Calculated properties

## a-InGaZnO4 at a low density of 4.75 g/cm³, O atom (bonded to 1 Ga and 2 Zn; to 1 In, 1 Ga and 2 Zn without the defect; 3.02 Å from the defect) at an O vacancy (charge 0; the missing O was bonded to 1 In and 2 Zn; nearest metals In at 2.0 Å, Zn at 2.2 Å, Zn at 2.6 Å, Ga at 3.1 Å and Ga at 3.3 Å)
HSE06 on r2SCAN geometries results
remark: such values missed their lab check; a learned potential made the glass; includes a lasting rearrangement of the glass
quadrupole coupling C_Q of ¹⁷O: 4.08 MHz